First-principles data

With r²SCAN, we obtain for Cu2SnGeO6 (space group R3) a maximum spin magnetic moment on a single atom of 0.707 Bohr magnetons. Calculations on Na2TaNbS6 (space group P4/m) (at 6 GPa) with PBE yield a length of lattice vector a of 6.306 Å, a unit cell dimension c of 4.847 Å, a density ρ of 4.412 g cm⁻³, a mean NN distance of 2.474 Å and a Na-site bond length averaged over the 4 nearest neighbours of 2.780 Å.